First-principles data

| Formula | Symmetry | System | Functional | Remark | Volume [Å³/atom] |
|---|---|---|---|---|---|
| AgPd3 | Cmmm | - | DFT (LDA) | - | 14.6 |
| F | R-3m | at 4 gigapascals | DFT (LDA) | doubtful: the pseudopotential, basis or grid may have caused an error | 9.9 |